Computed values

PBE+D3(BJ) predicts that trigonal TiSSe [P3m1] has a B0 of 42 GPa. DFT (r2SCAN) gives trigonal In2AlP2As [P3m1] a B0 of 70 GPa. PET-OMat-S (machine-learned potential) gives hexagonal YAlN2 [P-6m2] a B0 of 139 GPa. MACE-MPA-0 (machine-learned potential) predicts that orthorhombic V2Mo2Ge3Si5 [Amm2] has a B0 of 193 GPa.